First-principles data

BaSi$_3$P$_2$S$_4$ [C2] / HSE06 / theoretical E$_{gap}$: 3.05 eV
ScPt2Al [Cmcm] / PBE / theoretical E$_{gap}$: 0.00 eV